compound & space group & system & method & remark & result \\
\hline
Cd$_{4}$SeO$_{3}$ & P$\bar{4}$3m & - & AK13 & - & calculated energy band gap 0.54 eV \\
ordered Cd$_{0.75}$Hg$_{0.25}$S & Amm2 & - & PET-OMat-S (machine-learned potential) & - & atomic volume 26.3 Å^3/atom \\
Mo6As5P & P-62m & - & SCAN & - & atomic volume 15.6 Å^3/atom \\
Ca$_{2}$AuO$_{2}$Cl & R$\bar{3}$m & - & GGA-PBEsol & doubtful & hole eff. mass (directional harmonic avg.) 6.927 m_e \\
KAgO$_{2}$ & C2/c & - & HISS+SOC & - & highest Γ-point phonon frequency of the simulation cell 646.6 cm^-1 \\
ordered In$_{0.5}$Al$_{0.5}$BN$_{2}$ & Pm & - & GGA-PBEsol & - & calculated minimum direct band gap 2.115 eV \\
chalcopyrite silver aluminum diselenide & - & - & r²SCAN & without LO-TO splitting & highest phonon wavenumber at q = 0 (without LO–TO splitting) 360 cm^-1 \\
Re$_{9}$CN$_{2}$ & P$\bar{6}$2m & - & r²SCAN & - & mass density 19.37 g cm⁻³; mean distance to the closest neighbouring atom 2.285 Å; a 4.888 Å; unit cell dimension c 7.106 Å; mean N–neighbor distance (6 nearest neighbors) 2.152 Å; mean C–neighbor distance (6 nearest neighbors) 2.147 Å \\
tellurium & P3$_{1}$21 & +1% uniaxial strain along [0001], other dimensions held & HSE & - & frequency of the lowest Γ-point optical mode (negative values denote imaginary frequencies) 81.25 cm^-1 \\
SbAlF$_{6}$ & R$\bar{3}$ & on the lattice of IrAlF6 & HSE06+BSE & - & E$_{b}$ (lowest direct exciton) 0.952 eV; E$_{opt}$ (first bright exciton) 4.651 eV; refractive index at 589 nm including excitonic effects 1.774 \\
Mg$_{3}$Cd$_{3}$S$_{4}$Te$_{2}$ & P3m1 & - & r²SCAN & - & conduction-band effective mass 0.20 m_e \\
anti-CdI2-type ditantalum carbide & - & - & GGA-PBEsol & - & electronic density of states near the Fermi level (within about 0.4 eV) 0.280 states/eV per atom \\
Sc6YBiO12 & R-3 & - & HSE & - & calculated energy band gap 4.00 eV \\
In2Ga2Se3Te & Cm & -1% biaxial strain in the (100) plane & SevenNet-0+D3(BJ) (machine-learned potential) & without LO-TO splitting & highest phonon wavenumber at q = 0 (without LO–TO splitting) 261 cm^-1 \\
FeHfSb$_{2}$ & P$\bar{3}$m1 & - & HSE & - & calculated energy band gap 0.00 eV \\
Mg$_{4}$AuGa & I422 & on the lattice of Mg4CuGa & GGA-PBEsol & - & electronic density of states near the Fermi level (within about 0.2 eV) 0.386 states/eV per atom \\
Zn$_{3}$Al & Pm$\bar{3}$m & - & DFT-LDA & - & frequency of the lowest Γ-point optical mode (negative values denote imaginary frequencies) 104.4 cm^-1 \\
In3AlN4 & Pm & - & revPBE0 & - & calculated minimum direct band gap 2.119 eV \\
Ru$_6$WNbSi$_4$ & I4/mmm & uniaxially strained by +0.5% along [001] & GGA-PBEsol & - & a 4.072 Å; unit cell dimension c 19.07 Å; mass density 10.46 g cm⁻³; mean distance to the closest neighbouring atom 2.522 Å; smallest first-neighbour distance of niobium 2.768 Å; d$_{max}$ from Nb to its first coordination shell 3.251 Å \\
VZn3 & Cmcm & - & DFT-LDA & doubtful: it includes the strain energy of another functional's geometry & heat of formation 0.06 eV per atom \\
ordered Ti$_{2}$Sn$_{0.5}$Ge$_{0.5}$AsTe$_{2}$ & I$\bar{4}$2m & - & r²SCAN+rVV10 & - & electronic density of states near the Fermi level (within about 0.4 eV) 0.491 states/eV per atom \\
Ir$_{4}$Cu$_{3}$ & R3 & at 5 GPa & SCAN+rVV10 & - & atomic volume 12.5 Å^3/atom \\
CdZn$_{2}$SSe$_{2}$ & Cm & - & MGGAC & - & conduction-band effective mass 0.18 m_e \\
BaPtInSn2 & Imm2 & -0.8% biaxial strain in the (001) plane & GGA-PBEsol & - & calculated energy band gap 0.00 eV \\
Ti$_{3}$NbMoAl & I4/mmm & - & HSE & - & heat of formation -0.14 eV per atom \\
Sr2RuTlO6 & Fm-3m & - & WC & not the ground state & largest local magnetic moment (spin contribution) 1.491 μB \\
LaLuSi2O7 & C2 & - & MGGAC & - & calculated energy band gap 5.60 eV \\
Sc$_{2}$ZnGeO$_{6}$ & R3 & - & SevenNet-l3i5 (machine-learned potential) & - & modulus of rigidity (Hill average) 65.72 GPa; E$_{VRH}$ 165.5 GPa; elastic stiffness coefficient c$_{11}$ 284.2 GPa; elastic stiffness coefficient c$_{12}$ 124.8 GPa; elastic stiffness coefficient c$_{13}$ 55.30 GPa; elastic stiffness coefficient c$_{33}$ 119.9 GPa \\
CsY$_{2}$TlSe$_{4}$ & P$\bar{6}$m2 & - & PET-MAD-S 1.6 (machine-learned potential) & without LO-TO splitting & highest phonon wavenumber at q = 0 (without LO–TO splitting) 231 cm^-1 \\
Cs3ReO4 & I-42m & - & DFT-LDA & - & θ$_{D}$ from elastic constants 172.6 K \\
Hf3Nb5Ru4 & I4/mmm & +2% uniaxial strain along [001] & r²SCAN & - & avg. transverse strain ε$_{T}$ -0.666 % \\
Sc$_{2}$ZrIn & P4/mmm & +2% biaxial strain in the (001) plane, other dimensions held & r²SCAN+D3(BJ)-ATM & - & electronic density of states near the Fermi level (within about 0.2 eV) 0.883 states/eV per atom; ⟨v$_{F}$⟩ 3.287 10⁵ m/s; strain energy E$_{s}$ 9.250 meV per atom; average in-plane stress (σ$_{xx}$ + σ$_{yy}$)/2 (tensile > 0) 3.118 GPa \\